Simulation summary

[WC] ordered CuGa0.5In0.5O2 (P-3m1) (remark: doubtful: it includes the strain energy of another functional's geometry): formation energy = -1.21 eV per atom